DFT results

* Pb2SnTiO6 (Fm-3m): LDA+U m_h* (harmonic average over directions) 0.515 m_e, shear modulus (VRH average) 72.74 GPa, modulus of elasticity (Hill average) 193.5 GPa, ΔE (vs. P4mm phase) 2.33 meV/atom
* In3SbTe6, 2D form: optB86b-vdW (remark: doubtful: it includes the strain energy of another functional's geometry) heat of formation -0.13 eV/atom
* Sn2Ge2SeTe3, sheet, -0.8% biaxial strain in its plane: rev-vdW-DF2 (remark: doubtful) EA 3.73 eV
* trigonal HfSi3O8 (P3, trigonal): DFT (PBEsol) average electron effective mass 0.62 m_e